At the HSE06 level, cubic Fr₂NaGaF₆ [Fm-3m] shows a mean atomic volume of 17.7 Å^3/atom.